Computed values

GaIn₂N₃ (#164), biaxial ε∥ = +0.75%, (101̄0) plane; DFT (LDA); lowest zone-center optical phonon frequency (negative if imaginary) 83.03 cm-1
Sn₂ZrPd₂Ca (#160); SevenNet-l3i5 (machine-learned potential); lowest zone-center optical phonon frequency (negative if imaginary) 54.61 cm-1